First-principles data

bcc tantalum
functional: the bands' velocities (r2SCAN, with PBEsol's spin-orbit correction)
r2SCAN plasma frequency: 8.69 eV
measured: plasma energy = 6.2 eV

Ho3Cu6Sn5 (Immm)
functional: r²SCAN
r2SCAN plasma frequency: 3.40 eV
r2SCAN square-wire resistivity ρ (w = 8 nm, T = 300 K): 38.9 μΩ-cm
Ziman resistivity ρe-ph at T = 77 K: 6.08 μΩ-cm
τ_Drude (300 K, r2SCAN): 14.1 fs
temperature coefficient of the phonon-limited resistivity at 300 K in r2SCAN: 0.346 % per K
resistivity anisotropy ρ_max/ρ_min (r2SCAN): 2.16

CaPtCd (No. 62)
functional: the bands' velocities (r2SCAN, with PBEsol's spin-orbit correction)
r2SCAN plasma frequency: 4.14 eV

ZrReSi (No. 189)
functional: the bands' velocities (r2SCAN, with PBEsol's spin-orbit correction)
r2SCAN plasma frequency: 2.17 eV

Y8ThN6 (No. 148)
functional: r²SCAN
r2SCAN plasma frequency: 3.25 eV
r2SCAN square-wire resistivity ρ (w = 8 nm, T = 300 K): 40.0 μΩ-cm
electrical resistivity due to phonon scattering at 77 K, calculated with Ziman's formula and the r2SCAN functional: 3.08 μΩ-cm
electron momentum relaxation time at 300 K (Drude model): 14.2 fs
temperature coefficient of the phonon-limited resistivity at 300 K in r2SCAN: 0.413 % per K
resistivity anisotropy ρ_max/ρ_min (r2SCAN): 6.25

Pt3Se4 (R-3m)
functional: the bands' velocities (r2SCAN, with PBEsol's spin-orbit correction)
r2SCAN plasma frequency: 3.26 eV

CoPd2Te2 (Ibam)
functional: the bands' velocities (r2SCAN, with PBEsol's spin-orbit correction)
r2SCAN plasma frequency: 3.13 eV

CoPdAs4 (No. 10)
functional: r²SCAN
r2SCAN plasma frequency: 3.29 eV
r2SCAN square-wire resistivity ρ (w = 8 nm, T = 300 K): 41.9 μΩ-cm
electrical resistivity due to phonon scattering at 77 K, calculated with Ziman's formula and the r2SCAN functional: 5.93 μΩ-cm
τ_Drude (300 K, r2SCAN): 11.9 fs
temperature coefficient of the phonon-limited resistivity at 300 K: 0.364 % per K
resistivity anisotropy ρ_max/ρ_min (r2SCAN): 2.55

Th3SnC (No. 63)
functional: r²SCAN
r2SCAN plasma frequency: 3.04 eV
r2SCAN square-wire resistivity ρ (w = 8 nm, T = 300 K): 48.1 μΩ-cm
electrical resistivity due to phonon scattering at 77 K, calculated with Ziman's formula and the r2SCAN functional: 12.81 μΩ-cm
τ_Drude (300 K, r2SCAN): 8.2 fs
temperature coefficient of the phonon-limited resistivity at 300 K: 0.354 % per K
resistivity anisotropy ρ_max/ρ_min (r2SCAN): 3.42

Hf2InP (No. 194)
functional: the bands' velocities (r2SCAN, with PBEsol's spin-orbit correction)
r2SCAN plasma frequency: 3.02 eV

MgNi3Si2 (No. 194)
functional: r²SCAN
r2SCAN plasma frequency: 5.61 eV
r2SCAN square-wire resistivity ρ (w = 8 nm, T = 300 K): 17.5 μΩ-cm
electrical resistivity due to phonon scattering at 77 K, calculated with Ziman's formula and the r2SCAN functional: 1.45 μΩ-cm
τ_Drude (300 K, r2SCAN): 14.5 fs
temperature coefficient of the phonon-limited resistivity at 300 K in r2SCAN: 0.379 % per K
resistivity anisotropy ρ_max/ρ_min (r2SCAN): 2.82

K2Pd2Sn (No. 164)
functional: the bands' velocities (r2SCAN, with PBEsol's spin-orbit correction)
r2SCAN plasma frequency: 4.03 eV

TiV2C3 (No. 12)
functional: r²SCAN
r2SCAN plasma frequency: 4.55 eV
r2SCAN square-wire resistivity ρ (w = 8 nm, T = 300 K): 45.4 μΩ-cm
electrical resistivity due to phonon scattering at 77 K, calculated with Ziman's formula and the r2SCAN functional: 3.28 μΩ-cm
electron momentum relaxation time at 300 K (Drude model): 6.08 fs
temperature coefficient of the phonon-limited resistivity at 300 K in r2SCAN: 0.443 % per K
resistivity anisotropy ρ_max/ρ_min (r2SCAN): 1.34

In3SnO6 (No. 148)
functional: r²SCAN
r2SCAN plasma frequency: 3.54 eV
r2SCAN square-wire resistivity ρ (w = 8 nm, T = 300 K): 56.6 μΩ-cm
electrical resistivity due to phonon scattering at 77 K, calculated with Ziman's formula and the r2SCAN functional: 0.86 μΩ-cm
τ_Drude (300 K, r2SCAN): 23.1 fs
temperature coefficient of the phonon-limited resistivity at 300 K in r2SCAN: 0.478 % per K
maximum-to-minimum directional resistivity ratio: 1.02

Ta3V2B6 (No. 65)
functional: the bands' velocities (r2SCAN, with PBEsol's spin-orbit correction)
r2SCAN plasma frequency: 4.44 eV

BaThCd4 (No. 191)
functional: r²SCAN
r2SCAN plasma frequency: 2.95 eV
r2SCAN square-wire resistivity ρ (w = 8 nm, T = 300 K): 60.9 μΩ-cm
electrical resistivity due to phonon scattering at 77 K, calculated with Ziman's formula and the r2SCAN functional: 12.96 μΩ-cm
electron momentum relaxation time at 300 K (Drude model): 9.67 fs
temperature coefficient of the phonon-limited resistivity at 300 K in r2SCAN: 0.341 % per K
resistivity anisotropy ρ_max/ρ_min (r2SCAN): 5.09

Hf4N3 (R-3m), spin-orbit: if heavy
functional: the bands' velocities (r2SCAN, with PBEsol's spin-orbit correction)
r2SCAN plasma frequency: 4.18 eV

La5Ni2Al3 (Cmcm)
functional: r²SCAN
r2SCAN plasma frequency: 1.95 eV
r2SCAN square-wire resistivity ρ (w = 8 nm, T = 300 K): 206.0 μΩ-cm
electrical resistivity due to phonon scattering at 77 K, calculated with Ziman's formula and the r2SCAN functional: 47.08 μΩ-cm
electron momentum relaxation time at 300 K (Drude model): 5.62 fs
temperature coefficient of the phonon-limited resistivity at 300 K in r2SCAN: 0.347 % per K
resistivity anisotropy ρ_max/ρ_min (r2SCAN): 1.52

Sc6O5 (No. 12)
functional: r²SCAN
r2SCAN plasma frequency: 3.14 eV
r2SCAN square-wire resistivity ρ (w = 8 nm, T = 300 K): 92.0 μΩ-cm
electrical resistivity due to phonon scattering at 77 K, calculated with Ziman's formula and the r2SCAN functional: 8.08 μΩ-cm
τ_Drude (300 K, r2SCAN): 5.8 fs
temperature coefficient of the phonon-limited resistivity at 300 K: 0.406 % per K
resistivity anisotropy ρ_max/ρ_min (r2SCAN): 1.40

rock salt zirconium carbide (No. 225)
functional: r²SCAN
r2SCAN plasma frequency: 3.22 eV
r2SCAN square-wire resistivity ρ (w = 8 nm, T = 300 K): 46.4 μΩ-cm
electrical resistivity due to phonon scattering at 77 K, calculated with Ziman's formula and the r2SCAN functional: 0.92 μΩ-cm
τ_Drude (300 K, r2SCAN): 25.9 fs
temperature coefficient of the phonon-limited resistivity at 300 K in r2SCAN: 0.504 % per K
resistivity anisotropy ρ_max/ρ_min (r2SCAN): 1.00

Er5P4S (No. 87)
functional: r²SCAN
r2SCAN plasma frequency: 3.78 eV
r2SCAN square-wire resistivity ρ (w = 8 nm, T = 300 K): 34.9 μΩ-cm
electrical resistivity due to phonon scattering at 77 K, calculated with Ziman's formula and the r2SCAN functional: 1.98 μΩ-cm
τ_Drude (300 K, r2SCAN): 22.2 fs
temperature coefficient of the phonon-limited resistivity at 300 K: 0.385 % per K
resistivity anisotropy ρ_max/ρ_min (r2SCAN): 1.08

Sc3Se4 (No. 65)
functional: r²SCAN
r2SCAN plasma frequency: 3.40 eV
r2SCAN square-wire resistivity ρ (w = 8 nm, T = 300 K): 47.9 μΩ-cm
electrical resistivity due to phonon scattering at 77 K, calculated with Ziman's formula and the r2SCAN functional: 3.48 μΩ-cm
τ_Drude (300 K, r2SCAN): 15.2 fs
temperature coefficient of the phonon-limited resistivity at 300 K in r2SCAN: 0.374 % per K
maximum-to-minimum directional resistivity ratio: 1.09

NiAs-type ScTe (P63/mmc)
functional: the bands' velocities (r2SCAN, with PBEsol's spin-orbit correction)
r2SCAN plasma frequency: 3.12 eV

Zr4BN (Imma)
functional: r²SCAN
r2SCAN plasma frequency: 2.64 eV
r2SCAN square-wire resistivity ρ (w = 8 nm, T = 300 K): 56.2 μΩ-cm
electrical resistivity due to phonon scattering at 77 K, calculated with Ziman's formula and the r2SCAN functional: 3.85 μΩ-cm
τ_Drude (300 K, r2SCAN): 21.7 fs
temperature coefficient of the phonon-limited resistivity at 300 K in r2SCAN: 0.404 % per K
maximum-to-minimum directional resistivity ratio: 1.32

W4Mo3 (No. 139)
functional: r²SCAN
r2SCAN plasma frequency: 7.39 eV
r2SCAN square-wire resistivity ρ (w = 8 nm, T = 300 K): 17.8 μΩ-cm
electrical resistivity due to phonon scattering at 77 K, calculated with Ziman's formula and the r2SCAN functional: 0.75 μΩ-cm
τ_Drude (300 K, r2SCAN): 14.2 fs
temperature coefficient of the phonon-limited resistivity at 300 K in r2SCAN: 0.376 % per K
resistivity anisotropy ρ_max/ρ_min (r2SCAN): 1.01

rock salt hafnium carbide
functional: r²SCAN
r2SCAN plasma frequency: 3.67 eV
electrical resistivity due to phonon scattering at 77 K, calculated with Ziman's formula and the r2SCAN functional: 0.96 μΩ-cm
τ_Drude (300 K, r2SCAN): 27.9 fs
temperature coefficient of the phonon-limited resistivity at 300 K in r2SCAN: 0.509 % per K
resistivity anisotropy ρ_max/ρ_min (r2SCAN): 1.00
phonon-limited resistivity at 300 K along the most conductive direction (r2SCAN): 12.98 μΩ-cm

Pd8Ge2Si (No. 12)
functional: r²SCAN
r2SCAN plasma frequency: 4.77 eV
r2SCAN square-wire resistivity ρ (w = 8 nm, T = 300 K): 23.3 μΩ-cm
electrical resistivity due to phonon scattering at 77 K, calculated with Ziman's formula and the r2SCAN functional: 3.81 μΩ-cm
τ_Drude (300 K, r2SCAN): 11.4 fs
temperature coefficient of the phonon-limited resistivity at 300 K in r2SCAN: 0.349 % per K
maximum-to-minimum directional resistivity ratio: 2.42

half-Heusler MgPdSb
functional: the bands' velocities (r2SCAN, with PBEsol's spin-orbit correction)
r2SCAN plasma frequency: 6.05 eV

Y2Ir3Si (No. 166)
functional: r²SCAN
r2SCAN plasma frequency: 4.44 eV
r2SCAN square-wire resistivity ρ (w = 8 nm, T = 300 K): 30.3 μΩ-cm
electrical resistivity due to phonon scattering at 77 K, calculated with Ziman's formula and the r2SCAN functional: 6.12 μΩ-cm
τ_Drude (300 K, r2SCAN): 7.2 fs
temperature coefficient of the phonon-limited resistivity at 300 K in r2SCAN: 0.356 % per K
resistivity anisotropy ρ_max/ρ_min (r2SCAN): 1.99

Sc4AsTe3 (No. 65)
functional: the bands' velocities (r2SCAN, with PBEsol's spin-orbit correction)
r2SCAN plasma frequency: 2.94 eV

Pd8InTe2 (No. 12)
functional: r²SCAN
r2SCAN plasma frequency: 3.93 eV
r2SCAN square-wire resistivity ρ (w = 8 nm, T = 300 K): 23.4 μΩ-cm
electrical resistivity due to phonon scattering at 77 K, calculated with Ziman's formula and the r2SCAN functional: 4.21 μΩ-cm
electron momentum relaxation time at 300 K (Drude model): 15.42 fs
temperature coefficient of the phonon-limited resistivity at 300 K in r2SCAN: 0.346 % per K
resistivity anisotropy ρ_max/ρ_min (r2SCAN): 3.83

BaMg2Pb2 (No. 129)
functional: r²SCAN
r2SCAN plasma frequency: 4.27 eV
r2SCAN square-wire resistivity ρ (w = 8 nm, T = 300 K): 42.9 μΩ-cm
electrical resistivity due to phonon scattering at 77 K, calculated with Ziman's formula and the r2SCAN functional: 5.15 μΩ-cm
τ_Drude (300 K, r2SCAN): 11.6 fs
temperature coefficient of the phonon-limited resistivity at 300 K in r2SCAN: 0.342 % per K
maximum-to-minimum directional resistivity ratio: 28.70